Computed values

When CuP2PtSr2 in Amm2 is calculated with PBEsol (remark: doubtful), the D(E) averaged from about 0.4 eV below to about 0.4 eV above EF is 0.282 states/eV per atom.